rev-vdW-DF2 gives the elementary step SiH₂F* + * → SiHF* + H* on Mo(111) (remark: not checked against measurements) a reaction energy (each species adsorbed separately) of -0.14 eV. rev-vdW-DF2 gives bond scission in CH₂C* yielding CHC* + H* on Si-terminated TiSi(210) (axes chosen so that b < c < a) (remark: not checked against measurements) a reaction energy (each species adsorbed separately) of 0.31 eV. HSE06-D3(BJ)//r2SCAN+rVV10 predicts that the etch step (*Ge)GeH3 + H(g) → *Ge• + GeH4(g) (H• breaking the last Ge-Ge back bond; once the site has reacted with 2 H2) on H-terminated Ge(100)-(2×1) (one H per dimer atom) (1.28 nm² surface cell) (remark: not checked against measurements; may include the relief of strain in an etched pit) has a reaction energy (from the separated reactants to the separated products) of -1.18 eV, a reaction energy (from the separated reactants to the adsorbed products, before desorption) of -1.56 eV and a desorption energy of the gaseous product of 0.37 eV. r2SCAN+rVV10//rev-vdW-DF2 predicts that the conversion of adsorbed CCCHCHCHCHCHO and adsorbed oxygen into adsorbed CCCHCHCHCHCO and adsorbed OH on Cu(111) (remark: not checked against measurements) has a reaction energy (each species adsorbed separately) of 0.34 eV.